Simulation summary

## bilayer of GaSe-type GaInSe2 (Se-Ga-In-Se from the bottom) on ZrSe2 midway between AbC AccA and AbC BaaB stacking, site letters run upward, cations lowercase and anions uppercase, layers constrained to equal in-plane lattice constants
rev-vdW-DF2 results
remark: not checked against measurements
electrostatic potential step Δφ across the slab (vacuum above minus below): -210.6 mV

## CdCl2 on SnSe2, parallel, AbC CaB stacking, site letters run upward, cations lowercase and anions uppercase, layers constrained to equal in-plane lattice constants
rev-vdW-DF2 results
remark: not checked against measurements
electrostatic potential step Δφ across the slab (vacuum above minus below): 44.7 mV